Calculated properties

(110) Ge₂ON₂ surface in Cmc2₁ by HSE06, with the vacuum from r2SCAN => electron affinity (EA) from the HSE06 hybrid functional 3.46 eV, HSE06 depth of the valence band maximum below the vacuum level 7.91 eV
(0001) Sc₆WO₁₂ surface in R-3 by HSE06, with the vacuum from r2SCAN => electron affinity (EA) from the HSE06 hybrid functional 2.98 eV, HSE06 ionization potential of the most stable surface 7.77 eV